DFT results

Crystal	Symmetry	Case	Theory	Result
Sr₆Pt₂Au	P3̄1m	(101̄0) surface plane, 12.9 Å thick film	HSE06	calculated electronic band gap 0.0 eV
BaPtGa₃	I4mm	-	HSE06	calculated electronic band gap 0.0 eV
Sc₂SbBi	P6₃/mmc	substitutional phosphorus on the antimony site (P_Sb), 25% P doping	LDA	D(E) averaged from about 0.4 eV below to about 0.4 eV above EF 0.321 states/eV per atom
SnGe₃Si₁₀	R3m	substitutional indium on the silicon site (In_Si) (site 7 of 10), site fraction 1/30	r2SCAN	unit-cell parameter a 3.941 Å; c-axis length 68.24 Å; mean dopant–neighbour distance over the 4 closest atoms 2.555 Å; volume change per atom 1.364 %